Pm-3m Ni3Ge(100) on P42/mnm MoO2(001) / r²SCAN+rVV10 / work of separation W_sep: 2.96 J/m^2 / shortest distance across the interface: 1.87 Å / work function of Ni3Ge minus that of MoO2: 0.756 eV
SrIn2O4 (100) with a trigonal La2O3 (0001) overlayer, lattice match 2 / r²SCAN+rVV10 / work of separation W_sep: 1.55 J/m^2 / shortest distance across the interface: 2.07 Å / interface dipole: -0.517 eV
FeAs2 (101) with a Ga4GeO8 (001) overlayer, lattice match 3 / r²SCAN+rVV10 / work of separation W_sep: 1.08 J/m^2 / shortest distance across the interface: 1.88 Å / interface dipole: 0.603 eV
Se (10-10) with a CrSb (0001) overlayer, lattice match 2 / r²SCAN+rVV10 (remark: this method failed a lab check: work of separation) / work of separation W_sep: 2.13 J/m^2
tetragonal BaTiO3 (110) with a XeF4 (10-2) overlayer / r²SCAN+rVV10 / work of separation W_sep: 1.57 J/m^2 / shortest distance across the interface: 1.91 Å / interface dipole: 2.21 eV
MnSb (10-10) with a SrPd5 (10-10) overlayer / r²SCAN+rVV10 / work of separation W_sep: 2.74 J/m^2 / shortest distance across the interface: 2.52 Å / work function of SrPd5 minus that of MnSb: 0.653 eV
ZrS (001) with a ZrSiS (001) overlayer / r²SCAN+rVV10 / work of separation W_sep: 1.35 J/m^2 / shortest distance across the interface: 2.76 Å / work function of ZrSiS minus that of ZrS: 1.49 eV
LiGa (111) with an In (101) overlayer / r²SCAN+rVV10 / work of separation W_sep: 1.08 J/m^2 / shortest distance across the interface: 2.75 Å / work function of In minus that of LiGa: 0.839 eV
TiRe (100) with a CoSn2 (101) overlayer / r²SCAN+rVV10 / work of separation W_sep: 3.51 J/m^2 / shortest distance across the interface: 2.43 Å / work function of CoSn2 minus that of TiRe: -0.246 eV
PdTe2 (0001) with a PtSe2 (0001) overlayer / r²SCAN+rVV10 / work of separation W_sep: 0.330 J/m^2 / shortest distance across the interface: 3.35 Å / work function of PtSe2 minus that of PdTe2: 0.109 eV
MgSe (100) with a NdS2 (100) overlayer / r²SCAN+rVV10 / work of separation W_sep: 1.13 J/m^2 / shortest distance across the interface: 2.54 Å / interface dipole: 0.247 eV
CdUO4 (010) with a MnTe (11-20) overlayer / r²SCAN+rVV10 / work of separation W_sep: 0.687 J/m^2 / shortest distance across the interface: 2.03 Å / interface dipole: 0.0294 eV
InSe (0001) (P-6m2) with a Cs2P3 (111) overlayer / r²SCAN+rVV10 / work of separation W_sep: 0.271 J/m^2 / shortest distance across the interface: 3.62 Å / interface dipole: -1.86 eV
Pm-3m ZrIr3(100) on Pm-3m SrTiO3(100) / r²SCAN+rVV10 (remark: this method failed a lab check: work of separation) / work of separation W_sep: 2.97 J/m^2
Cu (100) with an Ag (111) overlayer, lattice match 4 / r²SCAN+rVV10 / work of separation W_sep: 2.78 J/m^2 / shortest distance across the interface: 2.58 Å / work function of Ag minus that of Cu: -0.154 eV
Cu2HgSiS4 (010) with an Ag (110) overlayer / r²SCAN+rVV10 (remark: this method failed a lab check: work of separation) / work of separation W_sep: 0.804 J/m^2
AlAsO4 (01-12) with a NdPdBi (110) overlayer / r²SCAN+rVV10 / work of separation W_sep: 1.88 J/m^2 / shortest distance across the interface: 2.29 Å / interface dipole: -2.29 eV
HfW2 (111) with a MoSi2 (110) overlayer / r²SCAN+rVV10 / work of separation W_sep: 5.07 J/m^2 / shortest distance across the interface: 2.58 Å / work function of MoSi2 minus that of HfW2: -0.920 eV
P-3m1 PtSe2(0001) on Cmcm HfSi2(001) / r²SCAN+rVV10 / work of separation W_sep: 0.771 J/m^2 / shortest distance across the interface: 2.23 Å / work function of PtSe2 minus that of HfSi2: 0.492 eV
MnTiO3 (0001) with a BaAl2O4 (10-10) overlayer, lattice match 2 / r²SCAN+rVV10 / work of separation W_sep: 2.26 J/m^2 / shortest distance across the interface: 1.98 Å / interface dipole: 1.08 eV
GaSb (110) with a BaAgSb (10-10) overlayer / r²SCAN+rVV10 / work of separation W_sep: 0.472 J/m^2 / shortest distance across the interface: 2.53 Å / interface dipole: -0.662 eV
P63/mmc InGaO3(11-20) on I-42d CuInS2(101) / r²SCAN+rVV10 / work of separation W_sep: 0.980 J/m^2 / shortest distance across the interface: 2.01 Å / interface dipole: -0.912 eV
bcc W (100) with an Ir4Si5 (100) overlayer / r²SCAN+rVV10 / work of separation W_sep: 4.99 J/m^2 / shortest distance across the interface: 2.40 Å / work function of Ir4Si5 minus that of W: 0.336 eV
Cu (110) with a Ta3Al2C (110) overlayer, lattice match 2 / r²SCAN+rVV10 / work of separation W_sep: 3.81 J/m^2 / shortest distance across the interface: 2.27 Å / work function of Ta3Al2C minus that of Cu: -0.417 eV